{"formula": "In2N6Sc3Y", "sg": "Pmm2", "case": "neutral missing Sc atom (site 3 of 3), 24 atoms per supercell", "xc": "DFT-PBEsol", "remark": "doubtful", "net spin magnetic moment per cell [μB]": 0.415, "maximum spin magnetic moment on a single atom [μB]": 0.151}
{"formula": "Cd2O6PSb", "case": "free-standing 2D crystal", "xc": "DFT-PBEsol", "remark": "doubtful", "average distance between Sb and its 3 nearest neighbours [Å]": 1.916}